Computed values

## PbCu2MnCl6 [#148]
r2SCAN+U results
density-of-states mass of conduction electrons: 0.81 m₀
300 K effective density of conduction-band states NC: 1.8e+19 cm^-3
energy distance to the next-lowest conduction band with the same spin orientation: 0.23 eV
hole mass: 9.5 m₀
m*_DOS,h: 10 m₀
effective density of states for holes at T = 300 K: 8e+20 cm^-3

## KTlWS4 [P21/m]
r2SCAN+rVV10 results
mean atoms-in-molecules (AIM) basin volume for K: 20.6 Å^3
mean atoms-in-molecules (AIM) basin volume for Tl: 31.2 Å^3
mean atoms-in-molecules (AIM) basin volume for W: 14.9 Å^3
mean atoms-in-molecules (AIM) basin volume for S: 32.2 Å^3

## Cs2VH4F10 [#14]
r2SCAN+U results
formation energy from the elements: -2.5 eV per atom

## Ta5Ru6Rh [#71]
r²SCAN results
absorption cross section per unit volume of a small sphere in water from 400 to 700 nm: 6.4 μm²/μm³
absorption cross section per unit volume of a small sphere in water from 700 to 1350 nm: 3.2 μm²/μm³